TaTiC [No. 74], scandium atom occupying a tantalum lattice site (ScTa), x_Sc = 25% / PBEsol / a 6.133 angstrom / unit cell dimension b 6.172 angstrom / c 8.589 angstrom / average of the 3 shortest interatomic distances from the doping site 2.228 angstrom / volumetric strain based on volume per atom 2.756 %
rock-salt ZrN [Fm-3m], (110) surface, 9.7 Å film / LDA (VWN) / average DOS within approximately ±0.2 eV of the Fermi level 0.371 states/eV per atom
3R-MoS2 [R3m] / optB86b-vdW / electron band mass 0.61 m_e [lab value: MoS2 (P63/mmc): electron mass 0.85 m_e (approximate, electron-doped surface layer, density of order 1e13 cm-2, ARPES)]
Mo₂STe₃ [No. 156], neutral sulfur monovacancy (VS), 24-atom supercell, elemental reference states / rev-vdW-DF2 / formation energy 3.65 eV
Sn₂SSe₃ [No. 6], 2D sheet, 2L / PET-MAD-S 1.6+D3(BJ) (machine-learned potential) / cleaving energy 0.31 J/m2
Al₆Cu₂Mo₂Ta [No. 8], neutral antisite tantalum on the molybdenum sublattice (TaMo) (next to 8 Al, 3 Cu and 1 Mo), 33-atom supercell / r2SCAN / average DOS within approximately ±0.4 eV of the Fermi level 0.412 states/eV per atom
TiZrBa₂O₆ [No. 225] / PBE / static relative permittivity 385.5
AgMg₂, slab model of the (001) surface, about 10 Å thick, with cadmium in place of the outermost magnesium / r2SCAN / electron work function 3.81 eV
Ti2NbRu4Al [R-3m], Zn substituting for Al, 1 in 4 / AM05 (remark: doubtful: it includes the strain energy of another functional's geometry) / substitution energy E_sub 1.37 eV
Al, (311) film, about 11 Å thick, with Ti for the outermost Al / RPBE / electron spin polarization in an energy window around EF 34.18 % / largest on-site spin moment 0.962 μB
(010) W₂GeSi₃ surface [No. 65], 7.9 Å thick / PBEsol / average DOS within approximately ±0.2 eV of the Fermi level 0.566 states/eV per atom
PbSn4SeTe4 [I4mm] / PET-MAD-S 1.6 (machine-learned potential) / volume per atom 32.2 Å³/atom